When a Ni-for-Si substitution in La₄Si₂Sb (I4̄2d) (1/8 substitution) is calculated with LDA, the near-Fermi-level density of states (DOS, window half-width ≈ 0.4 eV) is 0.759 states/eV per atom.
When Co₄Pd₃Ni₃ (P3m1) is calculated with r2SCAN, the near-Fermi-level density of states (DOS, window half-width ≈ 0.4 eV) is 0.989 states/eV per atom, the electron spin polarization in an energy window around E_F is -70.08 %, the Voigt–Reuss–Hill shear modulus is 77.68 GPa, the E_VRH is 206.1 GPa, the elastic stiffness coefficient c11 is 334.1 GPa and the elastic stiffness coefficient c12 is 156.6 GPa.
We ran r²SCAN+D3(BJ) on Li₂IrBr₅Cl (P1) and found that its near-Fermi-level density of states (DOS, window half-width ≈ 0.4 eV) is 0.651 states/eV per atom and its mixing enthalpy with respect to R3̄ Li₂IrCl₆ and R3̄ Li₂IrBr₆ is 1.702 meV per atom.
We ran r2SCAN on a Mn-for-Nb substitution (12-fold site) in Nb₃B₂ (P4/mbm) (x_Mn = 2.78%) and found that its near-Fermi-level density of states (DOS, window half-width ≈ 0.4 eV) is 0.299 states/eV per atom.
When Ti5Ge3 (Fmmm) is calculated with PBEsol, the near-Fermi-level density of states (DOS, window half-width ≈ 0.4 eV) is 1.016 states/eV per atom.
We ran HSE06 on a neutral missing Te atom in a sheet of LaTe₂S (32-atom supercell) and found that its near-Fermi-level density of states (DOS, window half-width ≈ 0.4 eV) is 0.135 states/eV per atom.
We ran LDA on Ni3PtCu12 (Im-3m) and found that its near-Fermi-level density of states (DOS, window half-width ≈ 0.4 eV) is 0.680 states/eV per atom.
When HfAuAl (P6₃/mmc) is calculated with r2SCAN, the near-Fermi-level density of states (DOS, window half-width ≈ 0.4 eV) is 0.584 states/eV per atom.
When a neutral missing Sn atom (site 2 of 6) in CdSn₆ZnO₈ (Pm) (32-atom supercell) is calculated with rVV10, the near-Fermi-level density of states (DOS, window half-width ≈ 0.4 eV) is 0.145 states/eV per atom.
We ran PBEsol on Hf₃Zr₂V₃N₈ (R3m) (remark: doubtful: the cell's symmetry or starting geometry may have kept it from a lower structure) and found that its near-Fermi-level density of states (DOS, window half-width ≈ 0.4 eV) is 0.543 states/eV per atom.
When a Zr-for-Co substitution in Heusler MnCo₂Si (1/16 substitution) is calculated with WC, the near-Fermi-level density of states (DOS, window half-width ≈ 0.4 eV) is 0.478 states/eV per atom, the electron spin polarization in an energy window around E_F is 12.53 %, the net spin magnetization integrated over the cell is 39.35 μ_B and the highest spin moment of any atom is 3.110 μ_B.
We ran OFR2 on a neutral missing Pt atom (8-fold site) in Ca₂ZrPt₃Ge₄ (P4̄m2) (30-atom supercell) and found that its near-Fermi-level density of states (DOS, window half-width ≈ 0.4 eV) is 0.473 states/eV per atom.
When a C-for-N substitution in Sc₄Ge₂N (I4/mmm) (1/5 substitution) is calculated with HSE12s, the near-Fermi-level density of states (DOS, window half-width ≈ 0.4 eV) is 0.542 states/eV per atom.
When a Ca-for-Sr substitution in SrRuIr₂Ga₄ (R3̄m) (1/4 substitution) is calculated with HISS, the near-Fermi-level density of states (DOS, window half-width ≈ 0.4 eV) is 0.253 states/eV per atom.
We ran r²SCAN+SOC on NaCl-type indium monophosphide and found that its near-Fermi-level density of states (DOS, window half-width ≈ 0.4 eV) is 0.468 states/eV per atom.
We ran r2SCAN on a neutral C interstitial defect in CrPt₆In (P4/mmm) (32-atom supercell) and found that its near-Fermi-level density of states (DOS, window half-width ≈ 0.4 eV) is 0.786 states/eV per atom, its electron spin polarization in an energy window around E_F is 36.42 % and its highest spin moment of any atom is 3.151 μ_B.
When a Si-for-Ge substitution (site 2 of 4) in Y₃Mn₂Ge₇ (Cmmm) (x_Si = 14.3%) is calculated with PBEsol, the near-Fermi-level density of states (DOS, window half-width ≈ 0.4 eV) is 0.582 states/eV per atom.
We ran r2SCAN on Si substituting for C in MoMnGaC (P63mc) (1 in 8) and found that its near-Fermi-level density of states (DOS, window half-width ≈ 0.4 eV) is 0.437 states/eV per atom, its electron spin polarization in an energy window around E_F is -18.32 %, its net spin magnetization integrated over the cell is 16.86 μ_B and its highest spin moment of any atom is 2.985 μ_B.
We ran PBEsol on neutral antisite Ti on the Ge sublattice in TiIrGe (Pnma) (24-atom supercell) and found that its near-Fermi-level density of states (DOS, window half-width ≈ 0.4 eV) is 0.686 states/eV per atom.
We ran PBEsol on neutral antisite Sn on the Ga sublattice (4-fold site) in Ba₅Ga₅Sn (P6̄m2) (33-atom supercell) and found that its near-Fermi-level density of states (DOS, window half-width ≈ 0.4 eV) is 0.421 states/eV per atom.
We ran PBEsol on a neutral missing Zr atom (next to 3 C and 3 N) in HfZrCN (P3m1) (32-atom supercell) and found that its near-Fermi-level density of states (DOS, window half-width ≈ 0.4 eV) is 0.327 states/eV per atom.
When a neutral Hf vacancy in HfCoAl5 (P4/mmm) (28-atom cell) is calculated with rSCAN, the near-Fermi-level density of states (DOS, window half-width ≈ 0.4 eV) is 0.313 states/eV per atom.
When neutral antisite Pt on the Ga sublattice in CaPtGa (P6̄m2) (36-atom supercell) is calculated with r²SCAN+SOC, the near-Fermi-level density of states (DOS, window half-width ≈ 0.4 eV) is 0.498 states/eV per atom.
When Se substituting for Te (site 2 of 2) in Sn2AsTe (P-3m1) (1 in 9) is calculated with N12, the near-Fermi-level density of states (DOS, window half-width ≈ 0.4 eV) is 0.472 states/eV per atom.
We ran SOGGA on CoPdNi₆ (Cmmm) and found that its near-Fermi-level density of states (DOS, window half-width ≈ 0.4 eV) is 1.421 states/eV per atom, its electron spin polarization in an energy window around E_F is -66.90 % and its highest spin moment of any atom is 1.819 μ_B.
When a Cd-for-Cu substitution (next to 8 Au and 4 Zn) in Au₄Cu₃Zn (C2/m) (1/12 substitution) is calculated with BEEF-vdW, the near-Fermi-level density of states (DOS, window half-width ≈ 0.4 eV) is 0.296 states/eV per atom.
When ScMnFe₂C (P4/mmm) is calculated with HSE06, the near-Fermi-level density of states (DOS, window half-width ≈ 0.4 eV) is 0.344 states/eV per atom, the electron spin polarization in an energy window around E_F is -15.21 % and the highest spin moment of any atom is 3.137 μ_B.
We ran r2SCAN on a neutral Ta-on-Au antisite in Ta3Au (P4/mmm) (32-atom cell) and found that its near-Fermi-level density of states (DOS, window half-width ≈ 0.4 eV) is 0.830 states/eV per atom.
When a Mg-for-Ca substitution in Ca₃YAu₄ (Im3̄m) (1/12 substitution) is calculated with vdW-DF3-opt1, the near-Fermi-level density of states (DOS, window half-width ≈ 0.4 eV) is 0.615 states/eV per atom.
We ran MVS on a neutral missing P atom (next to 6 Ir and 3 Mg) in MgIrP (P31m) (27-atom supercell) and found that its near-Fermi-level density of states (DOS, window half-width ≈ 0.4 eV) is 0.227 states/eV per atom.
We ran HISS on Y₃NiCu₂Al₃ (P31m) and found that its near-Fermi-level density of states (DOS, window half-width ≈ 0.4 eV) is 0.536 states/eV per atom.
When ZrCuIn (F4̄3m) is calculated with PBEsol, the near-Fermi-level density of states (DOS, window half-width ≈ 0.4 eV) is 0.296 states/eV per atom.